DFT results

low-density non-crystalline InGaZnO₄ (mass density 5.53 g/cm³), H that isn't a hydroxyl's at an O vacancy holding one H (charge 0; with one electron trapped on metals) by HSE06 on r2SCAN geometries (remark: not checked against measurements; a learned potential made the glass; such forms are almost never the stable ones; most sites may ionize in a larger cell; some sites aren't minima in HSE06) -> average isotropic ¹H hyperfine coupling constant over 26 sites 60 MHz, ¹H hyperfine Fermi contact term (minimum over 26 sites) 4.0 MHz, highest isotropic hyperfine constant a_iso of ¹H across 26 sites 199 MHz, 1σ width of the distribution of ¹H isotropic hyperfine couplings over 26 sites 56 MHz